the dissociation of adsorbed PO into adsorbed O and P on Si-terminated NbSi2(10-12) was studied in optB88-vdW//rev-vdW-DF2 (remark: not checked against measurements; the surface itself rearranges), where its ΔE_rxn (species adsorbed separately) equals -1.64 eV. the reaction Mo(CH2CHCH2)Cp(CO)* → MoCp(CO)* + CH2CHCH2* on Mo(111) was studied in RPBE//rev-vdW-DF2 (remark: this method puts whole depositions too far uphill), where its ΔE_rxn (species adsorbed separately) equals -0.53 eV. The etch step (*Ge)2SiF2 + H(g) → (*Ge)SiHF2 + *Ge• (H• breaking the Si-Ge back bond, from the Si side; once the site has reacted with 1 F2) on (100)-(2×1) Si0.5Ge0.5 with one F on each dimer atom (initial bond lengths at one Si site: Si–F 1.58 and 1.59 Å, Si–Ge 2.37 and 2.37 Å, cell area 1.22 nm²) was studied in RPBE//r²SCAN+rVV10 (remark: not checked against measurements; its electronic state is in doubt; one random arrangement of the alloy), where its reaction energy relative to the separated reactants equals -1.55 eV and its energy of reaction at the most stable site found, referenced to the separated reactants equals -1.61 eV. Within r²SCAN+rVV10//rev-vdW-DF2, *CH3 → *CH2 + *H on RuAl(100) (Al-terminated) (remark: not checked against measurements) is found to have a ΔE_rxn (species adsorbed separately) of 1.02 eV. The etch step HCl(g) → Cl (on 1 Hf) + H (on 1 O) (HCl splitting its H-Cl bond, starting over Hf and O) on fluorinated monoclinic HfO2(001), with 7.6 bridging F per nm² (1.06 nm^2 surface supercell) was studied in rev-vdW-DF2//r²SCAN+rVV10 (remark: not checked against measurements; the surface is metastable, as it has a lower form), where its reaction energy relative to the separated reactants equals -1.18 eV. Within RPBE//r²SCAN+rVV10, the reaction O-H* + O-SiCl3* → (O)2SiCl2* + HCl (later ligand exchange; following O-H* + SiCl4 → O-SiCl3* + HCl; the grafted Si is bonded to one O of the surface) on amorphous InGaZnO4 with 6.9 OH groups per square nanometer (periodic surface cell, 1.16 nm²) (remark: not checked against measurements; may be largely strain; one patch of a glass that a learned potential made) is found to have a ΔE_rxn (separated products) of 0.08 eV, an energy of reaction to the adsorbed products (desorption not included) of -0.04 eV and a desorption energy of the volatile product of 0.12 eV. Within r²SCAN+rVV10//rev-vdW-DF2, the reaction CHCCC* → CHC* + C2* on Ru(0001) (remark: not checked against measurements) is found to have a ΔE_rxn (species adsorbed separately) of -0.32 eV. Within rev-vdW-DF2//r²SCAN+rVV10, the etch step *WF3 + *F → WF4(g) (the W is an adatom, and takes F from the terrace) on W(110) with 8.0 F per nm² on its terrace (1.13 nm² cell) (remark: not checked against measurements; a structure isn't fully relaxed) is found to have a reaction energy including product desorption of 4.06 eV and an energy to desorb the gaseous product of 3.93 eV.